Simulation summary

## AlGaS3 (Cc)
PBEsol results
CBM effective mass: 0.28 m_0

## ScHf3Ti2 (Amm2)
r2SCAN+SOC results
electronic density of states near the Fermi level (within about 0.4 eV): 0.905 states/eV per atom
formation energy referenced to the P-62m phases of ScTi5 and ScHf5: 27.31 meV per atom

## ordered In0.25Al0.75P0.75As0.25 (P3m1)
LDA results
calculated band-gap energy: 1.30 eV

## ordered Mg0.2Zn0.8Se0.6Te0.4 (R3m)
r²SCAN results
heat of formation: -0.82 eV atom⁻¹